Computed values

Q: What does r2SCAN+rVV10//rev-vdW-DF2 give for RuHCl3 on Al/Ru-terminated RuAl(110) (remark: the same calculation in rev-vdW-DF2 missed its lab check; the slab's lower magnetic state isn't used)?
A: The formation energy E_f with respect to solid ruthenium and gaseous HCl and H2 is -3.44 eV.

Task: estimate the DFT-HSE06 result for F_i defect in amorphous In-Ga-Zn oxide, cation ratio In:Ga:Zn = 3:1:1 (mean over 5 sites with 2 In around the defect's anion, Fermi level at the conduction band minimum, against ½F2) (remark: a learned potential made the glass; not checked against measurements).
Answer: E^f (q = -1) -2.93 eV

Task: estimate the DFT-r2SCAN result for an Al vacancy near the SiO2/Al0.25Ga0.75N interface, polar faces of Al0.25Ga0.75N (5.8 Å into the Al0.25Ga0.75N from interface 1, the metal face, (0001), of Al0.25Ga0.75N against SiO2, at a site bonded to 4 N, Fermi level at the VBM of Al0.25Ga0.75N, against fcc Al) (remark: one site in one model; not checked against measurements).
Answer: defect formation energy E_f for q = 0 9.36 eV and defect formation energy E_f for q = -1 10.44 eV

Task: estimate the optB88-vdW//rev-vdW-DF2 result for CH3CH2C adsorbed on the Al/Cu-terminated (101) surface of θ-CuAl2 (remark: the same calculation in rev-vdW-DF2 missed its lab check).
Answer: ΔE_form (ref. CH4(g) and H2(g)) 2.88 eV

Q: What does DFT-HSE06 give for an extra oxygen atom in an interstitial position near the boundary between Al2O3 (amorphous) and In2O3(001) (bixbyite) (2.7 Å into the amorphous Al2O3 from interface 2, bonded to 1 Al + 1 In + 1 O at charge +2, bonded to 2 Al + 2 In at charge -2, Fermi level at the VBM of bixbyite In2O3, against O2 molecules) (remark: one site in one model; not converged with the cell's size; its depth differs with its charge; not checked against measurements)?
A: The defect formation energy E_f for q = +2 is -1.75 eV.

Task: estimate the RPBE//rev-vdW-DF2 result for Ni(CH3N(CH2)CH2CH2N(CH3)CH3) adsorbed on Al-terminated NiAl(100) (remark: the same calculation in rev-vdW-DF2 missed its lab check).
Answer: E_f (vs. Ni(s), CH4(g), NH3(g), H2(g)) 6.17 eV

Q: What does DFT-r2SCAN give for a germanium vacancy close to the interface between SiO2 and Si0.5Ge0.5(001) strained to the Si lattice constant (interface 2, 9.1 Å into the Si0.5Ge0.5, site coordinated by 2 Ge and 2 Si, Fermi level at the valence-band maximum of Si0.5Ge0.5, relative to Ge) (remark: one site in one model; not converged with the cell's size; not checked against measurements)?
A: The defect formation energy E_f for q = -1 is 3.22 eV.

Q: What does optB88-vdW//rev-vdW-DF2 give for dmap adsorbed on Al/Cu-terminated η2-CuAl(001) (axes b < c < a) (dmap: 1-dimethylamino-2-propoxide) (remark: the same calculation in rev-vdW-DF2 missed its lab check)?
A: The formation energy referenced to gas-phase CH4, H2O, NH3 and H2 is 1.89 eV.